crystal & space group & system & theory & remark & result \\
\hline
Sc3Pd2Ge4 & C2/m & neutral H interstitial, 27-atom cell & optPBE-vdW & - & density of states within about 0.4 eV of the Fermi energy 0.385 states/eV per atom \\
2H-tungsten disulfide & - & Mn_W, 1 of 8 replaced & r2SCAN+D3(BJ) & - & substitutional energy 2.0 eV \\
NiV2O6 & Amm2 & (010) surface, 8.0 Å film & HSEsol & - & EA 6.4 eV \\
tetragonal HfSe & I41md, no. 109 & - & DFT-HSE06 & doubtful: the k-points may have missed a band edge, or a crossing of bands & calculated widest band gap in the vicinity of the Fermi level 0.211 eV; calculated E_LUMO − E_HOMO 0.211 eV \\
monoclinic CuRh3 & C2/m, no. 12 & neutral O_i, 32-atom cell, Cu-rich growth conditions & DFT-HSE06 & doubtful: it includes the strain energy of another functional's geometry & defect formation enthalpy ΔH_f 1.0 eV \\
monoclinic AlInTe2S & Cm, no. 8 & - & r2SCAN+D3(BJ) & - & volume per atom 29 Å³ per atom \\
Cs2ZnSnTe4 & I-42m & - & WC & - & calculated bandgap 0.9 eV \\
Ca2Au4InAl3 & P-4m2 & neutral Ca interstitial, 30-atom cell, from the pure elements & DFT-PBEsol & doubtful & defect formation enthalpy ΔH_f 1.8 eV \\
orthorhombic ZrSc3N4 & Cmmm, no. 65 & - & DFT-PBEsol & - & density of states within about 0.4 eV of the Fermi energy 0.158 states/eV per atom \\
In3Zr3Sc & - & (0001)-cut slab, thickness t ≈ 12 Å (ordered-cell indices), Ga substitution at the outermost In sites & DFT-HSE06 & doubtful: this k-mesh is coarse for a metal & WF 3.8 eV \\
tetragonal Al3Au4 & I4/mmm, no. 139 & (110)-oriented surface, 7.3-Å-thick slab & DFT-HSE06 & doubtful: it includes the strain energy of another functional's geometry & surface energy σ 0.7 J/m2 \\
clinoenstatite-type magnesium metagermanate & - & Ca_Mg (site 2 of 2), 1 of 8 replaced & r2SCAN+rVV10 & doubtful: it includes the strain energy of another functional's geometry & substitutional energy -0.5 eV \\
ZnBeTe2 & - & (010)-cut slab, t_film ≈ 8 Å, surface ∥ parent {11-20}_hex, Se replacing the outermost Te & DFT-HSE06 & - & calculated bandgap 3.2 eV \\
monoclinic ordered Ta0.5Nb1.5CoSi2 & C2, no. 5 & - & DFT-r2SCAN & - & density 8.200 g cm⁻³; nearest-neighbor distance averaged over all atoms 2.400 Å; length of lattice vector a 6.167 Å; b 7.762 Å; unit-cell edge length c 6.168 Å; β (conventional cell) 108.8 degrees \\
tetragonal BiFeO4 & I41md, no. 109 & (110)-oriented surface, 7.3-Å-thick slab & DFT-PBEsol & - & surface energy σ 0.5 J/m2 \\
rhombohedral Mn3RhTe8 & R-3m, no. 166 & 2D sheet, 1L & rVV10 & - & energy of cleavage 0.5 J/m2 \\
tetragonal Bi4Y5S & I4/m, no. 87 & - & SOGGA & - & density of states within about 0.2 eV of the Fermi energy 0.255 states/eV per atom \\
cubic Ta2ZnN4 & Fd-3m, no. 227 & - & MACE-MPA-0 (machine-learned potential) & - & speed of sound (longitudinal, polycrystalline) 5.698 km s⁻¹; polycrystalline transverse sound velocity 3.141 km s⁻¹; elastic Debye temperature θ_D 455.0 K \\
tetragonal W4VO12 & I4/mmm, no. 139 & neutral Vac_W, supercell size: 34 atoms & DFT-r2SCAN & doubtful & total spin magnetic moment of the cell 0.678 Bohr magnetons; largest local magnetic moment (spin contribution) 0.180 Bohr magnetons \\
tetragonal OsK2CsO4 & I-4m2, no. 119 & (100)-oriented surface, 9.6-Å-thick slab & DFT-r2SCAN & doubtful: the gap is so narrow that the bands may be crossed or inverted & calculated bandgap 0.1 eV \\
hexagonal AlNi2Ti & P63/mmc, no. 194 & neutral Ni_Ti, supercell size: 32 atoms & r2SCAN+rVV10 & - & density of states within about 0.4 eV of the Fermi energy 0.631 states/eV per atom \\
scheelite dysprosium vanadate & - & (001)-oriented surface, 5.6-Å-thick slab & DFT-r2SCAN & doubtful: the cell isn't fully relaxed & magnetic moment 0.8 μB/atom \\
LaRh6In5 & Cmmm & - & DFT-r2SCAN & - & ΔH_f -0.5 eV/atom \\
orthorhombic lithium sulfate & Cmcm, no. 63 & neutral Li_S, 42-atom simulation cell, with respect to the elemental phases & DFT-HSE06 & doubtful: it includes the strain energy of another functional's geometry & defect formation enthalpy ΔH_f 11.3 eV \\
TiCu4 & I4/m & - & DFT-PBEsol & - & volume per atom 12 Å³ per atom \\
cubic In2Y6O & Fm-3m, no. 225 & neutral O_i, supercell size: 36 atoms & BEEF-vdW & - & density of states within about 0.4 eV of the Fermi energy 0.841 states/eV per atom \\
tetragonal ordered In0.25Ga0.25Al0.5Sb & P-42m, no. 111 & neutral Sb_i, 32-atom simulation cell, with respect to the elemental phases & DFT-HSE06 & doubtful: it includes the strain energy of another functional's geometry & defect formation enthalpy ΔH_f 1.0 eV \\
chalcopyrite AGSe & - & Au_Ga, 1 of 8 replaced & DFT (LDA) & doubtful & total spin magnetic moment of the cell 0.001 Bohr magnetons \\
rhombohedral Al7NAs6 & R3, no. 146 & - & revM06 & - & calculated widest band gap in the vicinity of the Fermi level 3.664 eV; calculated E_LUMO − E_HOMO 3.664 eV \\
monoclinic SnZn2As3 & Cc, no. 9 & (010)-oriented surface, 18.3-Å-thick slab & DFT-HSE06 & - & WF 5.6 eV \\
monoclinic ordered Cd0.4Zn0.6S0.2Se0.8 & C2, no. 5 & neutral V_Se (next to 1 Cd and 3 Zn), supercell size: 40 atoms & DFT (LDA) & - & calculated widest band gap in the vicinity of the Fermi level 1.140 eV; calculated E_LUMO − E_HOMO 1.140 eV \\
BiSb5Se3Te6 & P3m1 & neutral Se interstitial, 45-atom cell & MS-B86bl & - & calculated E_LUMO − E_HOMO 0.161 eV \\